Calculated properties

* gaseous CuF(OH), name: fluoro(hydroxo)copper: G0W0@ωB97X-D3(BJ)//ωB97X-D3(BJ) (remark: not checked against measurements) electron binding energy of occupied level 19, numbered downward from the highest with degenerate levels taken together 31.6 eV, electron binding energy of occupied level 20, numbered downward from the highest with degenerate levels taken together 34.5 eV
* hafnon (hafnium orthosilicate), complex of H at an interstitial site and Y replacing Hf, charge -1, spin 1/2, about C1 symmetry, nucleus: Hf with 8 O at 2.09 to 2.33 Å, 4.07 Å from the atom with the most spin: HSE06 hybrid DFT (remark: this charge is never the stable one; the isotropic part lacks core polarization) isotropic hyperfine coupling constant of ¹⁷⁷Hf 19.5 MHz, axial part (A∥ − A_iso)/2 of the ¹⁷⁷Hf hyperfine tensor 1.54 MHz
* interstitial H in amorphous In-Al oxide (In:Al = 2:1): r2SCAN meta-GGA (remark: a learned potential made the glass; not checked against measurements; the RPA puts such levels lower in energy; some of its traps are shallow in r2SCAN, and may ionise in a larger cell) standard deviation of the (+1/-1) charge transition level over sites 0.21 eV, standard deviation of the (+1/-1) charge transition level over sites, after any downhill hop in each charge state 0.20 eV
* amorphous InGaZnO4 of low density (5.53 g/cm³), In atom (bonded to 5 O; 3.74 Å from the defect) at an O vacancy with one H 4.3 Å away (charge +1; as H on metal; the missing O was bonded to 3 Ga and 1 Zn; the metals nearest to the vacant site are Ga at 2.1 Å, Zn at 2.2 Å, Ga at 2.4 Å, Ga at 2.5 Å and Ga at 3.1 Å): r2SCAN meta-GGA (remark: not checked against measurements; a learned potential made the glass; the structure isn't a minimum in HSE06; without the cell's charged background, about 0.2 eV higher per unit of positive charge; with the core hole its sign may differ) initial-state indium 1s core-electron binding energy minus its mean value in the film without defects 0.20 eV, initial-state ΔBE(In 1s) vs. the same atom without the defect 0.20 eV
* ScF3(100) at its fivefold site, reaction Sc(tfac)2* + F* → Sc vacancy + ScF(tfac)2(g) (tfac = trifluoroacetylacetonate) at a top Sc atom (originally bonded to 5 F), 1.62 nm² cell: r2SCAN+rVV10 (remark: not checked against measurements; a state may be metastable; includes a rearrangement of the surface; the vacancy's form may be peculiar to r2SCAN+rVV10) E_des(etch product) 4.82 eV
* reaction Ru(EtCp)(dmpd)* → Ru(cyclo[C(CH2CH3)CCHCHCH])(dmpd)* + H* on Ru(10-15) precovered with 1.2 dmpd per nm², 1.69 nm² cell, dmpd: 2,4-dimethylpentadienyl: RPBE//rev-vdW-DF2 (remark: the reactant is unbound in this method, so this means little) barrier height from the adsorbed reactant to the transition state 0.37 eV
* elementary step CH₃CH₂CH₃* → CH₃CHCH₃* + H* at the Si/Ti-terminated (0001) surface of Ti₅Si₃: RPBE//rev-vdW-DF2 (remark: the program warned about an electronic state) TS energy vs. gas-phase reactant 1.02 eV
* β-silicon nitride, C replacing Si, net spin 1 μB at charge +1 and 0 μB at charge 0: HSE06 hybrid DFT (remark: such values missed their lab check) relaxation energy in charge state 0, from the equilibrium geometry of charge state +1 1.67 eV
* Zn_3 on low-temperature (α) cristobalite SiO₂(101), 4.9 F·nm⁻², lowest form found, unreacted with the surface: DFT (PBEsol) (remark: the same calculation in r2SCAN+rVV10 missed its lab check; the flat form isn't level) energy gain per atom on clustering of isolated adatoms (positive if clustering is favourable) 0.18 eV, energy to remove one atom from the cluster as an isolated adatom 0.41 eV, formation energy per metal atom (reference: bulk metal) 1.37 eV, energy released per atom on forming the adsorbed cluster from free gas-phase atoms (positive if exothermic) 0.21 eV
* the reaction CHCHCHCCHCH* + O* → CHCHCCHCHC* + OH* on Rh(100): rev-vdW-DF2 transition-state C–H bond length for the bond being broken 1.35 Å, hydrogen-oxygen distance in the activated complex (bond being formed) 1.23 Å, absolute value of the transition-state imaginary frequency, frozen slab 1346 1/cm, transition-state net Bader charge of the adsorbate -1.14 e, ZPE correction to the forward barrier -0.11 eV
* adsorbed Pt monomer on compressively strained W(110) (3%, biaxial): DFT (PBEsol) (remark: the same calculation in r2SCAN+rVV10 missed its lab check on metal adatoms) E_ad, free-atom reference (negative for exothermic adsorption) -7.046 eV
* non-crystalline In-Zn oxide of metal composition In:Zn = 2:1, In atom (bonded to 5 O; 3.91 Å from the defect) at two interstitial H from a split H2 (charge 0; as one H on metal and a hydroxyl; the metals nearest to either H are Zn at 1.7 Å, In at 2.1 Å, In at 2.6 Å, In at 2.8 Å and In at 2.9 Å): HSE06 on r2SCAN geometries (remark: such values missed their lab check, which had only other elements; a learned potential made the glass; the sign means little, as η is near 1) indium-115 quadrupolar coupling C_Q 183 MHz
* alpha-PdCl₂(110), reaction Pd(CH3CN)* + CH3CN(g) → Pd(CH3CN)2* at a top Pd atom (originally bonded to 4 Cl), 1.55 nm² cell: HSE06-D3(BJ)//r2SCAN+rVV10 (remark: not checked against measurements; a state may be metastable) reaction energy of the ligand uptake step -0.57 eV
* trigonal yttrium oxyfluoride, Ni replacing Y: r2SCAN with HSE06 band edges (remark: such peaks were too low in GaN; this method missed its lab check on levels) luminescence band maximum for radiative capture of an electron by the defect with charge 0 2.99 eV
* non-crystalline Ga-Zn oxide of metal composition Ga:Zn = 5:1, O atom (bonded to 2 Ga and 1 Zn at 1.81 to 2.00 Å) (the lower in coupling of 2 such), defect-free, quenched sample 8: HSE06 on r2SCAN geometries (remark: such values missed their lab check; a learned potential made the glass) C_Q(¹⁷O) -2.95 MHz
* amorphous indium tin zinc oxide (In:Sn:Zn = 1:1:1 in atomic ratio) with interstitial hydrogen, mean over O sites bonded to 2 In + 2 Zn: r2SCAN meta-GGA (remark: a learned potential made the glass; not checked against measurements) energy referenced to the average over O sites, charge +1 -0.12 eV
* unfunctionalized GaN(101̄0), ordered monolayer of the thiol C6H5F9S (R-SH → RS* + H*, R = 1H,1H,2H,2H-perfluorohexyl, H* on a surface anion), 3.04 molecules per nm², 1 per cell: rev-vdW-DF2 (remark: this kind of calculation missed its lab check) adlayer thickness from the outermost atom of the uncoated surface to that of the adsorbates, disregarding hydrogen 8.6 Å
* reactant complex (RC) of the protolysis BCl(OH)₂(g) + H₂O(g) → B(OH)₃(g) + HCl(g), singlet: PW6B95-D3(BJ)//ωB97X-D3(BJ) (remark: not checked against measurements) enthalpy at 298 K with respect to the infinitely separated reactants -27.4 kJ/mol
* gas-phase dissociation MnCp(CO)(NH3)⁻ (in loosely held pieces) → MnCp(NH3)⁻ (as loosely held pieces) + CO: ωB97M-V//ωB97X-D3(BJ) (remark: not checked against measurements; spin-contaminated) energy of dissociation at 0 K 0.49 eV
* Si₀.₅Ge₀.₅(100)(2×1) surface with one hydrogen atom bonded to each end of every dimer, surface Si atom (bonded to Si and 2 Ge, and to Si of the adsorbate; 0.1 Å below the adsorbate-free surface's top heavy atom) beside the adsorbed product of the step Si-H* + SiCl4 → Si-SiCl3* + HCl, coverage 0.82 per nm²: r2SCAN on r2SCAN+rVV10 geometries (remark: one random arrangement of the alloy; the product may have lower forms) ground-state QTAIM charge of Si 0.42 e, Bader charge on Si in the core-hole state, including the charge of the hole -1.05 e
* hexagonal Al₃Ir (P6₃/mmc), freestanding 1.07-nm-thick (112̄0)-oriented thin film, 5 atomic layers: r2SCAN meta-GGA density of states at the Fermi level 0.209 states/(eV atom)
* cubic IrAl (Pm3̄m), N atoms dispersed at random in the lattice interstices, 6.1 per 100 lattice sites, begun on the site that a learned potential chose: r2SCAN on PBEsol geometries (remark: the interstitials may not be on their most stable site; many interstitials left their starting site) density of states at the Fermi level 0.15 states/(eV atom)
* bare tetragonal SrTiO3(001), TiO2-ended, ordered monolayer of the amine C6H7N (R-NH2 → RNH2*, R = phenyl), 2.2 molecules per nm², 2 per cell: r2SCAN+rVV10 on rev-vdW-DF2 geometries (remark: not checked against measurements) grafting energy per molecule from the vapour onto the ungrafted surface (favourable when negative) -1.49 eV
* amorphous indium gallium zinc oxide (In:Ga:Zn = 1:3:6 in atomic ratio) with interstitial chlorine, mean over sites: HSE06 hybrid DFT (remark: a learned potential made the glass; not checked against measurements; a lower hop is often missed; one hop doesn't show how mobile it is) minimum hopping barrier E_b of Cl in charge state -1 1.36 eV
* the reaction N(CH3)3* → CH3N(CH2)CH3* + H* on Al-terminated D023-ZrAl3(110): harmonic transition-state theory on r2SCAN+rVV10//rev-vdW-DF2 (remark: the same calculation in rev-vdW-DF2 missed its lab check on barriers) log10 of the forward rate constant in s⁻¹ at 200 °C -1.9, log10 of the forward rate constant in s⁻¹ at 300 °C 0.6, log10 of the forward rate constant in s⁻¹ at 400 °C 2.4, log10(k_rev/s⁻¹) at 300 °C, per site at unit coverages -1.7, log10 of the reactive sticking probability at 300 °C -5.7
* [Cr(C₂H₃N₃)(H₂O)₅]^3+ + C₂H₃N₃ <=> [Cr(C₂H₃N₃)₂(H₂O)₄]^3+ + H₂O (aqueous), ligand, in any protonation state: 1,2,4-triazole: PBE0-D3(BJ)/SMD//B3LYP-D4 with no outer waters (remark: the same calculation in ωB97M-V/SMD missed its lab check; the method's mean absolute error on like measurements is 10.0 log units) decadic logarithm of the complexation constant at 25 °C 4.4
* one Co atom adsorbed on two Pt monolayers grown pseudomorphically on Ir(111): transition-state theory on PBEsol with r2SCAN+rVV10's prefactor (remark: not checked against measurements; the added element's arrangement is assumed) k_hop per path along the easiest direction (T = 25 °C) 1.5e+09 s⁻¹, k_hop per path along the easiest direction (T = 100 °C) 6.4e+09 s⁻¹, k_hop per path along the easiest direction (T = 250 °C) 3.4e+10 s⁻¹, k_hop per path along the easiest direction (T = 400 °C) 8.7e+10 s⁻¹
* amorphous In-Ga-Zn oxide (In:Ga:Zn = 1:4:1), H atom (of a hydroxyl; nearest O at 1.002 and 1.67 Å; its O has Ga at 1.89 Å (which has 5 O), Ga at 1.90 Å (4 O)) at interstitial H (charge -1; as a hydroxyl; nearest metals Ga at 2.3 Å, Ga at 2.4 Å, Ga at 2.6 Å, Ga at 2.7 Å and Ga at 2.8 Å): LAK on r2SCAN geometries (remark: such values missed their lab check, which had only other elements; a learned potential made the glass; metals trap two of the electrons, and in HSE06 such forms are almost never as stable as charge +1; includes a lasting rearrangement of the glass) ²H NMR quadrupolar coupling parameter C_Q 0.184 MHz, EFG asymmetry parameter η 0.13
* a-Si₂N₂O slab carrying 1.7 NH₂, 3.4 OH and 3.4 NH per nm² of surface, etch step (*N)(*O)2Si(NH2) + HF(g) → (*N)(*O)2SiF + NH3(g) (HF replacing NH2), at the Si that starts bonded to O at 1.63, O at 1.64, N at 1.71 and N at 1.72 Å, whose 1.71 Å bond breaks, 1.18 nm² cell: r2SCAN+rVV10 (remark: this method missed its lab check on barriers; its edge-sharing tetrahedra may be unusually reactive; one patch of a glass that a learned potential made; one site of one small amorphous model; the surface is metastable, as it has a lower form) reaction barrier measured from the adsorbed initial state 0.58 eV, ΔE_TS vs. isolated reactants -0.41 eV, reverse barrier from the adsorbed products 1.05 eV
* hydroxylated rutile SnO₂(110) with 4.7 terminal and 4.7 bridging OH per nm², adsorbed product of the step O-H* + GaEt3 → O-GaEt2* + C2H6, coverage 0.78 per nm²: r2SCAN on r2SCAN+rVV10 geometries (remark: the product may have lower forms) ΔE_vac (adsorbate-covered minus adsorbate-free surface) -0.11 eV
* Al(CH3)2Cl adsorbed on Al-terminated γ-TiAl(110) precovered with 4.4 N(CH3)2 per nm², 1.37 nm² cell: RPBE//rev-vdW-DF2 (remark: the same calculation in rev-vdW-DF2 missed its lab check on clean surfaces) adsorbate binding energy (negative = attractive) 0.14 eV
* uncovered Cu(111) substrate, one impact of a neutral 5 eV Cl atom, incident along the normal, on a line that passes 0.71 Å from Cu at the top and 1.90 Å from Cu at the top, slab at 0 K, at the moment of the greatest force on the projectile: r2SCAN molecular dynamics (remark: one trajectory, not a mean) force on the incident particle 24.7 eV/Å, separation between the projectile and its nearest Cu neighbour 1.60 Å, signed depth of the projectile from the uppermost host atom (positive downward) -1.36 Å